| crystal | case | functional | remark | result |
|---|---|---|---|---|
| pristine C54 TiSi2(001) | N atom (bonded to 2 C and Hf; one of 2 alike) of intact adsorbed Hf(NEtMe)4, surface concentration Γ = 0.64 nm⁻² | r2SCAN ΔSCF on r2SCAN+rVV10 geometries | not checked against measurements; the thin slab distorts; the surface is metastable, as it has a lower form | initial-state part of the N 1s shift (relative to N bonded to 2 C and Hf in gaseous Hf(NEtMe)4, after adding the adsorbate-free surface's work function) 0.87 eV |
| O(2×1)/W(110) with threefold-hollow adsorption at θ_O = 0.5 | N atom (in C6H18HfN3; bonded to 2 C and Hf; one of 2 alike) of the adsorbed product of the step Hf(NMe2)4 → Hf(NMe2)3* + NMe2*, surface concentration Γ = 0.88 nm⁻² | r2SCAN ΔSCF on r2SCAN+rVV10 geometries | not checked against measurements; the product may have lower forms | initial-state part of the N 1s shift (relative to N bonded to 2 C and Hf in gaseous Hf(NMe2)4, after adding the adsorbate-free surface's work function) 1.61 eV |